Ca3Ga5 (space group P21/m), Zn substituting for Ga (site 1 of 3), 1 in 20 by GGA-PBEsol -> substitution energy 0.5 eV
cesium lithium silver chloride Cs₂LiAgCl₄ (space group P4mm) by MACE-MPA-0 (machine-learned potential) -> volume 32 A^3/atom
(001)-oriented SrTlO₂Br surface (space group P2₁/m), 16.4 Å slab by HSE06 -> ionization potential 6.1 eV
barium selenide Ba₂Se₃ (space group P1̄), (010) facet, 19.6 Å slab by TASK -> ionization potential 3.3 eV
intermetallic PdZn₅, thin (010)-oriented layer, ca. 12 Å thick, outermost zinc exchanged for magnesium by GGA-PBEsol -> average nearest-neighbor distance 2.737 Å, thickness excluding van der Waals radii 12.56 Å, distance from a substituted site to the nearest host atom in the film 2.757 Å
HfTa6Mo2 (space group C2/m), (001) surface, 9.4 Å film by r2SCAN+SOC -> D(E) averaged from about 0.2 eV below to about 0.2 eV above E_F 0.883 states/eV per atom
intermetallic NbNiSn (space group P6₃/mmc), indium atom occupying a tin lattice site, 1/12 substitution by SOGGA11 -> substitution energy 0.6 eV
kesterite Cu₂ZnGeTe₄, tantalum atom occupying a copper lattice site (site 2 of 2), 1/8 substitution by LDA (remark: doubtful: it includes the strain energy of another functional's geometry) -> substitution energy 2.1 eV
scandium(III) sulfide (space group Fddd), niobium atom occupying a scandium lattice site (site 1 of 2), 1/16 substitution by GGA-PBEsol (remark: doubtful) -> substitution energy 2.6 eV
hafnium molybdenum silicide Hf₂Mo₃Si₄ (space group P2₁/c), (100) facet, 12.5 Å slab by WC -> electron work function 4.9 eV
Sr2CaCu3O6 (space group C2/m) by GGA-PBEsol -> volume 12 A^3/atom
In2AlSb3 (space group P1), Se substituting for Sb (next to 3 Al, 1 In and 2 Sb), 1 in 18 by HSE03 -> D(E) averaged from about 0.4 eV below to about 0.4 eV above E_F 0.341 states/eV per atom
(001)-oriented scheelite-type potassium pertechnetate surface, 6.3 Å slab by r²SCAN -> EA 4.0 eV
barium magnesium sulfide BaMgS₂, thin (001)-oriented layer, ~9 Å thick, indexed on the ordered crystal's axes, outermost Ba replaced by Ca by r²SCAN -> ionization potential 5.2 eV
(101)-oriented intermetallic CaSc₂In₃ surface (space group P4/mmm), 13.6 Å slab by HSE06 (remark: doubtful: it includes the strain energy of another functional's geometry) -> specific surface energy 1.0 J/m^2
ordered HfAs₀.₅P₀.₅ (space group R3̄m), tungsten atom occupying a hafnium lattice site, 1/32 substitution by GGA-PBEsol -> substitution energy 2.8 eV